NaPuO(PO4) [No. 15] by DFT-r2SCAN -> c-axis hole effective mass 2.0 m₀
RbLiMgPo2 [No. 119] by r2SCAN+rVV10 -> hole effective mass m_h* in the (001) plane 1.7 m₀, c-axis hole effective mass 0.33 m₀
TlVPS5 [No. 12] by DFT-r2SCAN -> hole effective mass along the b axis 0.93 m₀, valence-band hole effective mass at an angle of 19° to the reciprocal axis c* 5.5 m₀, hole effective mass at 19° from the a axis 16 m₀
SnSb2Te4 [No. 166] by r2SCAN+rVV10 -> hole effective mass m_h* in the (001) plane 0.093 m₀, c-axis hole effective mass 0.30 m₀
Rb2K2BeAs2 [No. 166] by r2SCAN+rVV10 -> hole effective mass m_h* in the (001) plane 2.6 m₀, c-axis hole effective mass 2.9 m₀
SrTmNpO6 [No. 163] by DFT-r2SCAN -> hole effective mass m_h* in the (001) plane 6.4 m₀, c-axis hole effective mass 3.4 m₀
Cs2CaThS4 [No. 10] by r2SCAN+rVV10 -> hole mass 8° off [101] 0.82 m₀, hole effective mass along the b axis 1.1 m₀, [10−1] hole mass 2.1 m₀
β-Cu2P2O7 by DFT-r2SCAN -> hole effective mass at 4° from the a axis 2.7 m₀, valence-band hole effective mass at an angle of 4° to the reciprocal axis c* 19 m₀, hole effective mass along the b axis 25 m₀
Au(O2)F [No. 20] by r2SCAN+rVV10 -> hole effective mass along the b axis 1.2 m₀, hole effective mass along a 2.9 m₀, c-axis hole effective mass 3.0 m₀
CuFeBr2Cl2 [No. 5] by r2SCAN+U+rVV10 -> valence-band hole effective mass at an angle of 22° to the reciprocal axis c* 4.8 m₀, hole effective mass along the b axis 20 m₀, hole mass 4° off [10−1] 20 m₀
LiRaPO4 [No. 159] by DFT-r2SCAN -> hole effective mass m_h* in the (001) plane 4.0 m₀, c-axis hole effective mass 1.7 m₀
Ag2S [No. 40] by DFT-r2SCAN -> hole effective mass along the b axis 0.34 m₀, c-axis hole effective mass 0.74 m₀, hole effective mass along a 3.3 m₀ [expt.: Ag2S (β): hole mass = 0.23 m_e]
AgC3O5N5 [P21/c] by DFT-r2SCAN -> hole effective mass along the b axis 15 m₀, valence-band hole effective mass at an angle of 10° to the reciprocal axis c* 18 m₀
Rb2TiI4Cl2 [C2/m] by r2SCAN+rVV10 -> hole effective mass along the b axis 0.58 m₀, m_h* (20° from a*) 4.3 m₀, hole eff. mass (20° from c) 5.9 m₀
C12H8N4S4Zn [C2/c] by r2SCAN+rVV10 -> hole effective mass at 6° from the a axis 8.5 m₀, hole effective mass along the b axis 26 m₀
(NH4)2V3O8 [No. 100] by r2SCAN+U+rVV10 -> hole effective mass m_h* in the (001) plane 5.8 m₀